1. CsRbLi3I5 (Cm): RS-DDH+SOC calculated bandgap 5.6 eV
2. Ga2PAs (P3m1), +3.38% shear strain between [11-20] and [1-100]: GFN1-xTB (tight binding) strain-induced change in total energy 2.861 meV/atom, shear stress 1.185 GPa